Calculated properties

We ran transition-state theory on optB88-vdW//r²SCAN+rVV10 on the reaction NH2* + FC6H4NH2 → C6H5FN* + NH3 on amorphous Si$_3$N$_4$ film surface with NH$_2$ and NH site densities of 4.3 and 4.3 nm⁻², respectively (1.16 nm² periodic slab, gas held at 10 Pa) (remark: r2SCAN+rVV10 missed its lab check on sticking probabilities; its edge-sharing tetrahedra may be unusually reactive; one patch of a glass that a learned potential made; the slab has a lower form; with estimated vibrations) and found that its log k$_b$ (base 10, backward reaction, s⁻¹) at 250 °C is -3.0 and its log10 γ (γ = reaction probability per collision) at 250 °C is -13.4.

We ran rev-vdW-DF2 on scission of CH$_3$I* into CH$_3$* and I* on the (100) face of the δ phase of Ni$_2$Si terminated by Ni (axes b < a < c) (remark: not checked against measurements) and found that its reaction energy with each species adsorbed separately is -1.22 eV.

We ran r²SCAN on P-for-Si substitution at the (114)[1$\bar{1}$0] symmetric tilt grain boundary in MoSi$_2$ with the C11b structure (Γ = 1/0.81 atoms/nm²) (remark: not checked against measurements) and found that its energy of the solute at its most stable segregation site minus that on a substitutional site in bulk MoSi$_2$ is -0.44 eV.

We ran PBEsol on HSE06 geometries on Cr on Si's site in α-quartz SiO2 [P3221] (charge 0, spin 1, about C2 symmetry, nucleus: Cr with 4 O at 1.74 Å, part of the defect and with the most spin) (remark: not checked against measurements) and found that its chromium-53 nuclear quadrupole coupling constant (NQCC) is 2.20 MHz.

When an In atom (neighbours O at 2.03, 2.08 and 2.13 Å; nearest metal Zn at 2.66 Å; 3.22 Å from the defect) with the most spin in its sphere at an O vacancy holding one H (charge 0; as H on metal; the missing O was bonded to 3 Zn; nearest metals Zn at 1.6 Å, Zn at 1.7 Å, Zn at 2.8 Å, Zn at 3.1 Å and In at 3.2 Å) in amorphous In-Zn mixed oxide with a molar In-to-Zn ratio of 1:2 is calculated with r²SCAN (remark: a learned potential made the glass; this form is never the stable one in HSE06), the s-projected atomic spin population (PAW sphere) is 0.058 electrons, the on-site p spin magnetisation within the PAW radius is 0.080 electrons and the atomic d spin population ρ$_d$ within the PAW radius is 0.014 electrons.

When gaseous AgI (name: silver monoiodide) is calculated with CCSD(T)//ωB97X-D3(BJ) (remark: not checked against measurements), the adiabatic electron affinity EA_ad is 1.58 eV.

We ran r²SCAN on an In atom (bonded to 5 O; 3.90 Å from the defect) at interstitial H (charge -1; as H on metal; nearest metals In at 1.9 Å, In at 2.0 Å, Zn at 2.2 Å, Ga at 3.2 Å and Zn at 3.3 Å) in amorphous InGaZnO4 of low density (5.53 g/cm³) (remark: such values missed their lab check, which had only other elements; a learned potential made the glass; usually not the lowest form at this charge) and found that its ¹¹⁵In NMR quadrupolar coupling parameter C_Q is -196 MHz and its asymmetry parameter of the nuclear quadrupole interaction is 0.45.

We ran PBE0-D3(BJ) on r²SCAN+rVV10 geometries on the reaction Si-O + H2 → Si-H + H-O of one molecule with one Si-O bond in Si$_{40}$O$_{40}$N$_{18}$C$_{10}$H$_{14}$ model of amorphous SiOCN with 11 at.% hydrogen (one site picked for a low-lying TS, d(Si–O) = 1.67 Å, ∠Si–O–Si = 158°, attacked Si bound to 3 O + 1 C, leaving O to 2 Si) (remark: barely checked against measurements; the glass is a bond-switching model; other bonds change too; probably about 0.2 eV too low, to judge by coupled cluster on molecules; the highest of 2 saddles) and found that its reaction barrier measured from the free molecule and the empty glass is 1.69 eV and its reaction barrier measured from the molecule's most stable state beside the bond is 1.85 eV.

When the aqueous cleavage of the Si-Si bond of SiH3-SiH3 (a cluster model of silicon) by F⁻ with NH4⁺ (extra explicit H2O: 3, etchant: 1 mol/L, preassociated, mechanism: associative) is calculated with ωB97M-V/SMD//B3LYP-D4 (remark: this method missed its lab check; the change with temperature is unreliable; rough, as its top isn't a saddle), the Gibbs free energy barrier at 80 °C (largest rise from the reactants or any preceding minimum) is 97.5 kJ/mol and the log₁₀(k$_{TST}$/s⁻¹) per bond (80 °C, [preassociated etchant] = 1 M) is -1.6.

We ran HSE06+rVV10 on r²SCAN+rVV10 geometries on one Ni atom on free-standing monolayer 1T-SnS2 with one S vacancy in the upper face (where it lands from above, in a periodic sheet of 47 atoms) and found that its HOMO energy relative to the vacuum level on the atom's side is -6.43 eV and its ε$_{LUMO}$ relative to E$_{vac}$ on the atom's side is -4.92 eV.

When an O atom (bonded to 1 In, 2 Ga and 1 Zn at 1.94 to 2.36 Å) in In-Ga-Zn oxide (amorphous, 2:2:1 metal atomic ratio) (pristine, quenched model 4) is calculated with r²SCAN (remark: such values missed their lab check; a learned potential made the glass), the NQCC C_Q for ¹⁷O is 3.64 MHz and the asymmetry parameter of the nuclear quadrupole interaction is 0.44.

We ran B2GP-PLYP-D3(BJ)//ωB97X-D3(BJ) on the gas-phase dissociative electron attachment e⁻ + CuCl(C2Me2) → Cu(C2Me2) + Cl⁻ (C2Me2: 2-butyne) (remark: not checked against measurements) and found that its thermochemical threshold at 0 K is 1.58 eV.